At the rev-vdW-DF2 level, the NiSi(010) slab with one Sn atom substituted at the Ni site 3.3 Å below its Ni/Si-terminated surface (axes b < a < c) (remark: metastable, as a structure with a displaced host atom lies over 1 eV lower) shows a height of Sn above the clean surface's top atoms of -3.13 Å, a displacement of Sn from the lattice site of 0.20 Å, a distance from Sn to the nearest Si of 2.55 Å, a distance from Sn to the nearest Ni of 2.61 Å, a Bader charge of Sn of 0.30 e and a largest displacement of a host atom of 0.52 Å.
At the transition-state theory on optB88-vdW//r2SCAN+rVV10 level, tetrakis(tert-butoxo)hafnium adsorbed on a full inhibitor layer of acetic acid (bound by AcOH → C2H3O2* + ½ H2; 6.7 per nm²), less one molecule per cell, on clean (111) facet of Cu (1.48 nm² cell) (remark: not checked against measurements; with estimated vibrations) shows a log10 of the rate constant of molecular desorption in s⁻¹ (150 °C) of 9.1, a log10 of the rate constant of molecular desorption in s⁻¹ (250 °C) of 11.4 and a log10 of the rate constant of molecular desorption in s⁻¹ (350 °C) of 12.9.
At the HSE06 ΔSCF on r2SCAN+rVV10 geometries level, a C atom (in C4H10Ga; bonded to 2 H, C and Ga; one of 2 alike) of reacted GaEt3 (split into C4H10Ga (on Si) and C2H5 (on Si)) on bare Si(100) p(2×2) surface with tilted dimers (coverage 0.85 per nm²) (remark: not checked against measurements; other products may be lower) shows a core-level C 1s binding-energy shift (relative to C bonded to 2 H, C and Ga in gaseous GaEt3) of -0.78 eV.
At the harmonic transition-state theory on rev-vdW-DF2 level, SiI2* → SiI* + I* on the Si-terminated TaSi2(10-12) surface (remark: this method missed its lab check on barriers) shows a log10 of the forward rate constant in s⁻¹ (200 °C) of 12.5, a log10 of the forward rate constant in s⁻¹ (300 °C) of 12.5, a log10 of the forward rate constant in s⁻¹ (400 °C) of 12.5 and a log10 of the reaction probability per collision from the gas (300 °C) of 0.0.
At the rev-vdW-DF2 level, Zn atom adsorbed on the W(110) surface shows a zero-point energy change on adsorption of 0.02 eV, a net Bader charge on the adsorbate of -0.02 e, a work function change on adsorption (one adsorbate per 1.14 nm²) of -0.24 eV and a highest harmonic wavenumber of the adsorbate of 156 cm-1.
At the r2SCAN+rVV10 level, a free-standing ZrO2 slab (parent phase: polar orthorhombic Pca21, orientation: (001), cation layers: 3) (polar axis c, with 1 × (OH⁻ added on the positive face and H⁺ added on the negative face) per 27 Å² cell) (remark: not checked against measurements; sensitive to the arrangement of H; the k-mesh can miss a band edge) shows an ionisation energy (polarization's positive face) of 6.19 eV, an ionisation energy (polarization's negative face) of 6.44 eV, an electron affinity (polarization's positive face) of 2.68 eV, an electron affinity (polarization's negative face) of 2.93 eV and a calculated band gap (counting any surface states) of 3.51 eV.
At the LC-ωPBE-D3(BJ)/SMD//B3LYP-D4 with no outer waters and a literature proton hydration energy level, the aqueous half-reaction [Cu(C2H3N3)2(H2O)3]²⁺ + e⁻ ⇌ [Cu(C2H3N3)2]⁺ + 3 H2O (ligand, in any protonation state: 1,2,4-triazole) (remark: the same calculation in ωB97M-V/SMD missed its lab check; the method's mean absolute error on like measurements is 0.44 V) shows a standard reduction potential vs SHE of 1.02 V.
At the RPBE//r2SCAN+rVV10 level, the etch step *NiCl + *Cl → NiCl2(g) (the Ni is an adatom, and takes Cl from the terrace) on NiAl(110) with 6.5 Cl per nm² on its terrace (0.92 nm² cell) (remark: not checked against measurements; a structure isn't fully relaxed; the open-shell product is less sure) shows a desorption energy of the gaseous product of 1.56 eV and a desorption energy of the gaseous product (from its lowest adsorbed form found) of 1.59 eV.
According to PBE0-D3(BJ)//ωB97X-D3(BJ), the gas-phase dissociative electron attachment e⁻ + GeMe3(OiPr) → GeMe3 + OiPr⁻ (remark: not checked against measurements) has a thermochemical threshold energy at 0 K of 2.24 eV.
At the HSE06 hybrid DFT level, interstitial H near the interface of Si3N4 on the polar faces of Al0.25Ga0.75N (5.0 Å into the amorphous Si3N4 from interface 1, the metal face, (0001), of Al0.25Ga0.75N against Si3N4, bonded to 1 N at charge +1, bonded to 1 Si at charge -1) (remark: one site in one model; a metastable level; this method missed its lab check) shows a transition level above valence band of Al0.25Ga0.75N (0/-1) of 1.56 eV, a transition level below conduction band of Al0.25Ga0.75N (0/-1) of 2.17 eV, a transition level above valence band of amorphous Si3N4 (0/-1) of 1.02 eV and a transition level below conduction band of amorphous Si3N4 (0/-1) of 3.43 eV.
At the PBE0-D3(BJ)/SMD//B3LYP-D4 level, Si–N bond cleavage in the silicon oxynitride cluster model Si(OSiH3)2(OH)-NHSiH3 by HF2⁻ in aqueous solution (3 further explicit waters, etchant at 1 mol/L, associative path) (remark: this method missed its lab check; the change with temperature is unreliable; a lower path may exist; ωB97M-V's Si-N barriers are far below those from measured etch rates) shows a log10 of the Eyring rate per bond in s⁻¹ (80 °C, 1 mol/L of etchant) of 1.8.
According to PBEsol ΔSCF on r2SCAN+rVV10 geometries, a surface Hf atom (bonded to 6 O, and to Cl of the adsorbate; 1.3 Å below the adsorbate-free surface's top heavy atom) beside reacted HCl (split into Cl (on Hf) and H (on O)) on bare monoclinic HfO2(-111) (coverage 0.76 per nm²) (remark: its lab check passed, but had no case like this; other products may be lower; less sure for a transition metal in a compound) has a core-level Hf 4f7/2 binding-energy shift (relative to the substrate's own line) of 0.10 eV.
At the LAK on r2SCAN geometries level, a Zn atom (bonded to 4 O; 3.83 Å from the defect) at interstitial H (charge -1; as a hydroxyl; nearest metals Zn at 2.4 Å, Zn at 2.5 Å, Zn at 2.6 Å, In at 3.1 Å and Ga at 3.3 Å) in amorphous InGaZnO4 of low density (5.24 g/cm³) (remark: such values missed their lab check; a learned potential made the glass; metals trap two of the electrons, and in HSE06 such forms are almost never as stable as charge +1; includes a lasting rearrangement of the glass; the sign means little, as η is near 1) shows a quadrupole coupling C_Q of ⁶⁷Zn of 30.0 MHz.
According to r2SCAN with semicore states, a Zn atom (bonded to 5 O at 2.00 to 2.26 Å) in amorphous In-Ga-Zn-O (In:Ga:Zn = 4:2:3) (defect-free, quenched sample 5) (remark: such values missed their lab check; a learned potential made the glass) has a quadrupole coupling C_Q of ⁶⁷Zn of 22.3 MHz.
At the r2SCAN+rVV10 level, the reaction Ca-O + H2O → Ca-OH + H-O of one molecule with one Ca-O bond in glassy CaMgSi2O6 (at one 2.24 Å bond picked for a low transition state, with the attacked Ca bonded to 5 O, and the leaving O to 1 Si, 1 Mg and 1 Ca at angles of 99° and 107° to the bond, in the product) (remark: a learned potential made the glass; other bonds change too; the attacked bond doesn't fully break) shows a distance from the attacked Ca to the leaving O of 2.41 Å, a distance from the attacked Ca to the molecule's O of 2.24 Å, a distance from the molecule's O to the transferred H of 2.98 Å and a distance from the leaving O to the transferred H of 1.00 Å.
At the r2SCAN meta-GGA level, interstitial H next to interstitial N in 4H-SiC (P63mc) (4H polytype, charge 0, Cs symmetry, local vibrational mode: the 3rd highest of 8, mainly a stretch of C-N) shows an isotope shift of the harmonic wavenumber (¹⁵N in place of ¹⁴N at the defect's N) of -21.0 cm-1 and an isotope shift of the harmonic wavenumber (¹³C in place of ¹²C at a C 1.09 Å from the defect's H) of -23.8 cm-1.
At the transition-state theory on optB88-vdW//r2SCAN+rVV10 level, the reaction HfCp(NMe2)3 → Hf(C5H5)(NMe2)2* + NMe2* (HfCp(NMe2)3 = (cyclopentadienyl)tris(dimethylamido)hafnium) at a full inhibitor layer of methanethiol (bound by MeSH → CH3S* + ½ H2; 6.3 per nm²), less one molecule per cell, on clean (0001) facet of Ru (1.57 nm² cell, gas at 10 Pa) (remark: not checked against measurements; the inhibitors move aside, over an unknown barrier; the product can fall back, so it assumes a further step that takes 1 s; with estimated vibrations) shows a log10 of the net rate per site in s⁻¹, ignoring competing reactions (150 °C) of -36.3, a log10 of the net rate per site in s⁻¹, ignoring competing reactions (250 °C) of -33.3 and a log10 of the net rate per site in s⁻¹, ignoring competing reactions (350 °C) of -31.2.
According to ωB97M-V/SMD//B3LYP-D4, the first transition state in the aqueous cleavage of the Si-Si bond of SiH2(OH)-SiF3 (a cluster model of silicon) by water (3 further explicit waters, in pure water, associative path; at this point: Si-O forms) (remark: the vibrations don't confirm a saddle) has a Si-Si Wiberg bond order (bond to the leaving group) of 0.87, an intrinsic atomic orbital charge on the central Si of 0.85 e, an intrinsic atomic orbital charge on the leaving Si of 1.63 e and a Si-O Wiberg bond order (forming bond) of 0.07.
At the r2SCAN + transition-state theory with r2SCAN vibrations level, Ir on Al's site paired with one Al vacancy in Al3Ir (P63/mmc) (remark: this method missed its lab check on diffusion in compounds; a lower path may exist; a lower form of the defect may exist; the crystal distorts easily, so it may depend on the cell) shows a log10 of the defect's own diffusion coefficient in cm²/s at 300 °C (along c) of -23.4.
At the HSE06 on r2SCAN+rVV10 geometries level, h-BN-like ZnO with 66.7% Mg substitution on the cation sublattice, layers constrained to be planar (stress-free, one quasi-random Mg32Zn16O48 cell) (remark: this method missed its lab check) shows a calculated band gap (counting any defect levels) of 3.73 eV.
At the HSE06 hybrid DFT level, the (Va_As + Si_Ga) complex in zinc-blende GaAs (net spin 0 μB at charge +2 and 1 μB at charge +1, in a metastable form at charge +2) (remark: one charge is never the lowest (negative U); the pair isn't bound at some charges) shows a transition level above valence band (+2/+1) of 0.65 eV and a transition level below conduction band (+2/+1) of 0.69 eV.
At the DFT (PBEsol) level, a vacancy on the Al sublattice at the Al-terminated (101) facet of D0_22-ordered Al3Ta (ideal cut, lowest-energy termination) (remark: the same calculation in r2SCAN missed its lab check on pure metals' adatoms; this ideal face wouldn't be stable in equilibrium) shows a migration barrier (along [010]) of 0.80 eV, an activation energy of diffusion, formation plus migration (along [010], stoichiometric crystal at 300 °C) of 1.14 eV, a migration barrier (across [010]) of 1.03 eV and an activation energy of diffusion, formation plus migration (across [010], stoichiometric crystal at 300 °C) of 1.37 eV.
According to ωB97X-D3(BJ), the gas-phase formation of SiH3I and HN(CH3)2 from SiH3N(CH3)2 and HI by protonolysis has a Si-N distance (reacting bond in the first reactant) of 1.72 Å, a Si-N Mayer bond order (reacting bond in the first reactant) of 1.11, a Hirshfeld charge on the Si in the first reactant of 0.34 e, a H-I distance (reacting bond in the second reactant) of 1.61 Å and a H-I Mayer bond order (reacting bond in the second reactant) of 0.99.
According to PBE0-D3(BJ)//ωB97X-D3(BJ), the gas-phase dissociative electron attachment e⁻ + SnCl3(OEt) → SnCl2(OEt) + Cl⁻ (remark: not checked against measurements) has a thermochemical threshold energy at 0 K of -0.01 eV.
According to RPBE + harmonic transition-state theory on rescaled r2SCAN geometries and vibrations, chlorine interstitial migration in AlRh (Pm-3m) (under 1 bar of Cl2, as if the solution stayed dilute and no compound formed) (remark: not checked against measurements; the small cell strains the interstitial, raising its energy; the small cell strains the saddle, raising its energy) has a log10 of the permeability in atoms/(m s) (100 °C) of -79.8, a log10 of the permeability in atoms/(m s) (400 °C) of -36.4 and a log10 of the permeability in atoms/(m s) (800 °C) of -16.2.
At the HSE06+rVV10 on r2SCAN+rVV10 geometries level, 1T-ZrS2 monolayer, free-standing, with one top-side S point vacancy and one Ag atom (remark: not checked against measurements) shows a barrier to pass through the sheet from where it lands (from above) of 2.94 eV and a barrier to pass through the sheet from where it lands (from below) of 1.48 eV.
At the rev-vdW-DF2 level, CHC(O)CC(C)O* dissociation to CC(O)CC(C)O* + H* at the (321) surface of molybdenum (remark: this method missed its lab check) shows an activation barrier from the adsorbed reactant of 0.91 eV.
According to r2SCAN meta-GGA, wurtzite AlN with Sb on 4.17% of the cation sites (stress-free, one quasi-random Al46Sb2N48 cell) (remark: not checked against measurements) has a lattice constant a of 3.122 Å and a lattice constant c of 5.054 Å.
At the B3LYP-D4/C-PCM with no outer waters level, [Co(CH5N)(H2O)5]2+ in water (octahedral, quartet, ligand bound by 1 amine N; ligand, in any protonation state: methylamine) shows a highest harmonic wavenumber of 3832 cm-1.
According to ωB97M-V/SMD//B3LYP-D4, the second transition state in the aqueous cleavage of the Si-C bond of Si(OH)3-C(SiH3)3 (a cluster model of SiC or SiCO) by F⁻ (3 further explicit waters, etchant at 1 mol/L, associative path; at this point: Si-C breaks and H transfer) has a Si-C Wiberg bond order (bond to the leaving group) of 0.14, an intrinsic atomic orbital charge on the central Si of 1.95 e and an intrinsic atomic orbital charge on the leaving C of -1.52 e.
According to r2SCAN+rVV10, Pt(111) with adsorbed SiH4 and no other surface species or termination layer (coverage 0.94 per nm², reacted: split into SiH (on Pt) and 3 × H (on Pt), 3 Si-H bonds opened) has a nonlocal dispersion term of the adsorption energy of -0.31 eV.
According to B3LYP-D4/C-PCM with no outer waters, [Co(C2H3N3)(H2O)5]2+ in water (octahedral, quartet, ligand bound by 1 ring N, protonated at ring N; ligand, in any protonation state: 1,2,3-triazole) has a highest harmonic wavenumber of 3828 cm-1.